1. the aqueous equilibrium [Fe(NH3)2(H2O)4]²⁺ ⇌ [Fe(NH3)2(OH)(H2O)2]⁺ + H2O + H⁺: ωB97M-V/SMD//B3LYP-D4 with 12 explicit outer waters (remark: this method missed its lab check; the method's mean absolute error on like measurements is 1.6 log units) acid dissociation exponent at 25 °C 8.1, standard Gibbs free energy change for the reaction at 25 °C 46.5 kJ/mol
2. VO(O2)(OH)(H2O)3(aq) = VO(O2)(OH)2⁻ + 2 H2O + H⁺, ligand, in any protonation state: peroxide: PBE0-D3(BJ)/SMD//B3LYP-D4 with no outer waters and a literature proton hydration energy (remark: the same calculation in ωB97M-V/SMD missed its lab check; the method's mean absolute error on like measurements is 4.1 log units) acid dissociation exponent at 25 °C -7.1
3. aqueous conversion of SiF(OH)3 and H2O into the SiF(OH)4⁻ anion and H⁺: ωB97M-V/SMD//B3LYP-D4 with 12 explicit outer waters plus a DLPNO-CCSD(T) correction found without them (remark: the same calculation in ωB97M-V/SMD missed its lab check; the method's mean absolute error on like measurements is 1.9 log units) acid dissociation exponent at 25 °C 8.8
4. [Co(C2HO4)(H2O)5]⁺ = [Co(C2O4)(H2O)4] + H2O + H⁺ (aqueous), ligand, in any protonation state: oxalate: PBE0-D3(BJ)/SMD//B3LYP-D4 with no outer waters and a literature proton hydration energy (remark: the same calculation in ωB97M-V/SMD missed its lab check; the method's mean absolute error on like measurements is 4.1 log units) acid dissociation exponent at 25 °C -1.3
5. aqueous equilibrium [Fe(C2H7O7P2)(H2O)4]²⁺ + H2O ⇌ [Fe(C2H7O7P2)(OH)(H2O)4]⁺ + H⁺, ligand, in any protonation state: 1-hydroxyethane-1,1-diphosphonate: LC-ωPBE-D3(BJ)/SMD//B3LYP-D4 with no outer waters and a literature proton hydration energy (remark: the same calculation in ωB97M-V/SMD missed its lab check; the method's mean absolute error on like measurements is 4.1 log units) acid dissociation exponent at 25 °C -2.0
6. acid–base equilibrium [Cd(C3H4N2)(H2O)5]²⁺ ⇌ H⁺ + [Cd(C3H3N2)(H2O)5]⁺ in aqueous medium, ligand, in any protonation state: pyrazole: ωB97M-V/C-PCM//B3LYP-D4 with no outer waters and a literature proton hydration energy (remark: the same calculation in ωB97M-V/SMD missed its lab check) acid dissociation exponent at 25 °C 6.6
7. acid–base equilibrium [Fe(NO3)(H2O)5]²⁺ ⇌ H⁺ + [Fe(NO3)(OH)(H2O)4]⁺ in aqueous medium, ligand, in any protonation state: nitrate: r2SCAN-D4/SMD//B3LYP-D4 with 12 explicit outer waters (remark: the same calculation in ωB97M-V/SMD missed its lab check; the method's mean absolute error on like measurements is 2.6 log units) acid dissociation exponent at 25 °C 1.1
8. the aqueous equilibrium [FeCl2(H2O)4] ⇌ [FeCl2(OH)(H2O)]⁻ + 2 H2O + H⁺: ωB97M-V/SMD//B3LYP-D4 with 12 explicit outer waters (remark: this method missed its lab check; the method's mean absolute error on like measurements is 1.6 log units) acid dissociation exponent at 25 °C 11.9, standard Gibbs free energy change for the reaction at 25 °C 68.1 kJ/mol